Computed values

* gas-phase reaction Cu(nacnac)(OH2) → Cu(nacnac) + H2O, nacnac: N,N'-dimethyl-2,4-pentanediiminato: PBE0-D3(BJ) (remark: this method missed its lab check) ΔH$_{diss}$(298 K) of the bond 27.3 kJ/mol, entropy of reaction at 298 K and 1 bar 109 J/(mol K)
* the gas-phase reaction Si(NH2)3(NMe2) → Si(NH2)2(NMe2) + NH2: PBE0-D3(BJ) (remark: not checked against measurements) ΔH$_{diss}$(298 K) of the bond 450.2 kJ/mol, entropy of reaction at 298 K and 1 bar 188 J/(mol K)
* gas-phase reaction Ru(C6H6)(chd) → Ru(chd) + C6H6, chd: 1,3-cyclohexadiene: ωB97M(2)//PBE0-D3(BJ) (remark: not checked against measurements; far from the other functionals) ΔH$_{diss}$(298 K) of the bond 354.4 kJ/mol
* the gas-phase reaction BiH2(OEt) → BiH2 + OEt: PBE0-D3(BJ) (remark: not checked against measurements) ΔH$_{diss}$(298 K) of the bond 215.9 kJ/mol, entropy of reaction at 298 K and 1 bar 175 J/(mol K)